Calculated properties

[r2SCAN+rVV10] bare Ru(0001), tetrakis(ethylmethylamido)hafnium adsorbed on a full inhibitor layer of pyridine (bound by pyridine → pyridine*; 2.5 per nm²), 1.57 nm² cell (remark: the inhibitors move aside, over an unknown barrier): shortest distance from the molecule's H to the surface's Ru = 2.91 Å, height of the precursor's Hf relative to the undisturbed layer's topmost non-H atom = 3.5 Å, Bader charge of the adsorbate = -0.02 e